DFT results

When a 2D sheet of BSb is calculated with HSE06, the electron affinity is 4.17 eV.
We ran WC on CoPt3GeSi3 (Pm, no. 6) and found that its density of states within about 0.2 eV of the Fermi level is 0.297 states/eV per atom.
We ran GFN1-xTB (tight binding) on zincblende SiGe and found that its volume is 23.1 Å³/atom.
When TaW2 (Fmmm, no. 69) ((001) plane strained biaxially by +0.75%) is calculated with r²SCAN, the lowest optical phonon at the zone centre (negative if imaginary) is 123.4 cm⁻¹.
We ran PBE on Sc3InN4 (Pm-3m, no. 221) and found that its volume is 11.9 Å³/atom.
When Al4As3Sb (R3m) (at 8 GPa) is calculated with r2SCANh, the calculated smallest direct gap is 1.949 eV.
When Co2PdNi2 (R-3m, no. 166) is calculated with LDA, the density of states within about 0.2 eV of the Fermi level is 1.232 states/eV per atom, the spin polarisation near the Fermi level is -72.52 % and the largest spin moment on one atom is 1.798 μB.
When Zr2PtNi (Amm2, no. 38) ((001) plane strained biaxially by -1.5%) is calculated with PBEsol, the longest distance from Ni to its first shell of neighbours is 2.928 Å and the strain normal to the (001) plane is 1.480 %.
We ran r²SCAN on VNbAs2Cl2 (P2/m, no. 10) and found that its density of states within about 0.4 eV of the Fermi level is 0.336 states/eV per atom and its largest spin moment on one atom is 1.888 μB.
When NiSnTa2O8 (C2/m, no. 12) is calculated with PBE, the magnetic moment is 0.17 μB/atom.
We ran r²SCAN on Sn2Si4C5Ge (P3m1, no. 156) ((0001) plane strained biaxially by -1%) and found that its density of states within about 0.4 eV of the Fermi level is 0.142 states/eV per atom.
When Mn3Fe3Ge2 (P-6m2, no. 187) ([0001] axis strained uniaxially by -1.5%) is calculated with PBEsol, the calculated band gap is 0.00 eV.